Simulation summary

α-quartz silica in P3₂21, C(Si)–Mg(Si) complex / DFT (r2SCAN) (remark: C_Si–Mg_Si can rearrange into a lower defect; the host may rearrange around Mg_Si(0)) / association energy for (C(Si)-Mg(Si))× from C(Si)× + Mg(Si)× (energy released on pairing): 1.37 eV
Ni₆Si₂B(112̄1) surface in P6̄2m, 2 Si termination above 2 Ni / DFT (r2SCAN) / workfunction: 5.1 eV
perovskite-type ScRh₃B, neutral V(B), B-rich chemical potentials / DFT (r2SCAN) / ΔE_f without atomic relaxation: 1.71 eV / change in net magnetic moment: 0.0 μ_B
Rb2SrCr2O8 in R-3m, (01-18) surface, ending in 2 O over RbO, from the bulk band edges / DFT (r2SCAN) / ionization energy: 6.6 eV